Simulation summary

CCCHCCC* dissociation to CCHCC* and C2* on Al–Ir-terminated IrAl(110) with an adlayer of 15.6 Al atoms nm⁻², 1.02 nm² surface supercell by rev-vdW-DF2 (remark: this method missed its lab check on clean surfaces' barriers; the surface itself rearranges; an adsorbed state may be short-lived; the barrier may be too high, as the path starts above the reactants' lowest state) → E_a from the adsorbed reactant 1.91 eV, E_TS − E(separately adsorbed products) 1.43 eV
a (001) superlattice of perovskite SrTiO3 and LaScO3, 1 and 1 cation planes in turn, stress-free, space group Pc, pseudocubic axes a ≤ b, single domain at 0 K and fixed strain by DFT (PBEsol) (remark: the same calculation in r2SCAN+rVV10 missed its lab check; the cell is polar, so this may be a frozen ferroelectric's response; omits the quantum motion that keeps real SrTiO3 non-polar) → effective dielectric permittivity across the layers for a field swing of ±1 MV/cm 39.5, field-induced polarization under 1 MV/cm applied normal to the layers, in the stiffer field sense 3.41 μC/cm2, U_e at 1 MV/cm, field normal to the layers in the stiffer sense 1.70 J/cm³, induced polarization at 1 MV/cm perpendicular to the layers, softer sense 3.41 μC/cm2, W_st at 1 MV/cm out of plane, in the softer sense 1.71 J/cm³
cubic ordered InAs0.25P0.75 (space group P-43m), bromine on the phosphorus site, alloy with an ordered atomic arrangement by HSE06 + a hydrogenic model with r²SCAN's band mass → E(+2/+1) - E_VBM 1.12 eV, E_CBM - E(+2/+1) 0.03 eV, E(+1/0) - E_VBM 1.15 eV, E_CBM - E(+1/0) 0.00 eV
cleavage of the Si-N bond in SiF3-N(SiH3)2 (a Si3N4 model cluster) by aqueous F⁻, 1 further explicit water, etchant at 1 mol/L, associative path by LC-ωPBE-D3(BJ)/SMD//B3LYP-D4 (remark: this method missed its lab check; the change with temperature is unreliable; with so few waters the barrier may be far off; ωB97M-V's Si-N barriers are far below those from measured etch rates) → log10 of the Eyring rate constant per bond (s⁻¹) at 80 °C and 1 M etchant 2.2
amorphous As2Se3 network, one H2O molecule, one amorphous cell, at the diffusion path's bottleneck, nearest atom 1.99 Å from its center in the gas-free matrix, minimum penetrant–matrix distance H–Se 2.32 Å by r²SCAN+rVV10 (remark: a learned potential made the glass; one of the path's saddles is unconfirmed, so the barrier may be too low; a lower path may be missing) → jump distance 4.2 angstrom, largest net atomic displacement in the glass network on barrier crossing 1.1 angstrom, energy barrier for that single jump from its higher-energy side at coarser settings 0.24 eV, hopping barrier for that one jump from its deeper minimum, using coarser settings 0.52 eV
a 6-atom Ni cluster on bare rutile TiO2(110), lowest form found, unreacted with the surface by rev-vdW-DF2 (remark: the same calculation in r2SCAN+rVV10 missed its lab check; depends on the slab's thickness) → binding energy per atom relative to isolated adatoms (positive = bound) 0.71 eV, energy per metal atom referenced to the bulk phase of the metal 1.42 eV, splitting energy into 4-atom + 2-atom adsorbed clusters 1.95 eV, splitting energy into 3-atom + 3-atom adsorbed clusters 2.07 eV
bare (111)-oriented rhodium surface, surface Rh atom (bonded to 9 Rh, and to Ti of the adsorbate; level with the adsorbate-free surface's top heavy atom) beside intact adsorbed Ti(OMe)4, adsorption density 1.01 nm⁻² by RPBE ΔSCF on r²SCAN+rVV10 geometries (remark: its lab check passed, but had no case like this) → Rh 3d5/2 BE (vs. E_F, one-point calibration to experiment) 306.95 eV, rhodium 3d5/2 core-electron binding energy shift (ΔCEBE) from the same level in the substrate -0.27 eV
a-In-Zn-O (cation ratio In:Zn = 1:1), Zn atom (bonded to 5 O at 1.96 to 2.15 Å), pristine, quenched model 5 by DFT (r2SCAN) (remark: such values missed their lab check; a learned potential made the glass) → nuclear quadrupole coupling constant C_Q of ⁶⁷Zn 14.4 MHz, η (EFG) 0.52
H3O⁺-assisted cleavage of the Si–N bond of Si(NHSiH3)2(OH)-NHSiH3 (a Si3N4 model cluster) by H3PO4 in water, 3 additional explicit water molecules, 1 M preassociated etchant, associative pathway by r²SCAN-D4/SMD//B3LYP-D4 (remark: this method missed its lab check) → ΔG(TS3, Si–N cleavage) vs. separated reactants at 25 °C 13.1 kJ mol⁻¹, Gibbs free energy of the product complex relative to the separated reactants at 25 °C -31.6 kJ mol⁻¹
a-Ga-Zn-O (cation ratio Ga:Zn = 1:2), O atom (neighbours Ga at 1.86 Å (which has 4 O), Ga at 1.90 Å (5 O), Zn at 1.96 Å (4 O); 3.1 Å from the defect) at an O vacancy holding two H (charge 0; as two H on metals; the missing O was bonded to 4 Zn; nearest metals Zn at 1.6 Å, Zn at 1.8 Å, Zn at 2.3 Å, Zn at 2.6 Å and Zn at 3.4 Å) by HSE06 on r²SCAN geometries (remark: such values missed their lab check; a learned potential made the glass) → ¹⁷O NMR quadrupolar coupling parameter C_Q 3.01 MHz, η (EFG) 0.44
HfZrO4 (space group Pc), Si on Hf's site, net spin 1 μB at charge +1 and 0 μB at charge 0 by hybrid DFT (HSE06) (remark: it has rearranged away from the named sites; from an extrapolated curve; such values missed their lab check) → lattice relaxation energy in charge state +1, starting from the relaxed structure of charge state 0 1.33 eV, Huang–Rhys factor in charge state +1, starting from the geometry of charge state 0 39
vapor-phase conversion of Ru(CH2CHCHCH2)(CO)2 and N2O to RuO(CH2CHCHCH2)(CO)2 and N2 via oxygen transfer by ωB97M-V//ωB97X-D3(BJ) (remark: this method missed its lab check on transition metals' reaction enthalpies) → molar reaction enthalpy Δ_rH at T = 298 K -97.8 kJ mol⁻¹, reaction free energy ΔG at 100 °C and 1 bar -103.7 kJ mol⁻¹, reaction free energy ΔG at 200 °C and 1 bar -105.1 kJ mol⁻¹, reaction free energy ΔG at 300 °C and 1 bar -106.6 kJ mol⁻¹, reaction free energy ΔG at 400 °C and 1 bar -108.0 kJ mol⁻¹
dissociation of CoH(PF3)4* into CoH(PF3)3* and PF3* on the Co/Si-terminated CoSi(100) surface precovered with 15.4 Si atoms per nm², 1.56 nm² surface supercell by rev-vdW-DF2 (remark: this method puts whole depositions too far uphill; the layer is metastable) → energy change of the surface reaction, each species adsorbed on its own -0.60 eV
a-In-Ga-O (cation ratio In:Ga = 3:1), O atom (bonded to 4 In; 3.13 Å from the defect) at an O vacancy holding two H (charge 0; as two H on metals; the missing O was bonded to 3 In and 1 Ga; nearest metals In at 2.1 Å, Ga at 2.2 Å, In at 2.3 Å, In at 2.4 Å and In at 3.3 Å) by LAK on r²SCAN geometries (remark: such values missed their lab check; a learned potential made the glass) → ¹⁷O NMR quadrupolar coupling parameter C_Q -1.65 MHz
the aqueous equilibrium [Ce(H2O)8]³⁺ + C6H12NO4⁻ ⇌ [Ce(C6H12NO4)(H2O)4]²⁺ + 4 H2O, ligand, in any protonation state: bicinate by ωB97M-V/SMD//B3LYP-D4 with no outer waters (remark: this method missed its lab check; the method's mean absolute error on like measurements is 9.3 log units) → lg K for complex formation at 25 °C 13.4, standard Gibbs free energy of reaction at 25 °C -76.6 kJ mol⁻¹
fluorinated α-Al2O3 (0001) surface with an F coverage of 10.2 nm⁻², reaction Al(CH3)* + 2 F* → Al vacancy + AlF2(CH3)(g) at a top Al atom (originally bonded to 3 F and 3 O), reconstructed surface, 1.37 nm² cell by r²SCAN+rVV10 (remark: not checked against measurements; a state may be metastable; the surface has many rebuilt forms, and lower ones may exist) → energy to desorb the etch product 4.52 eV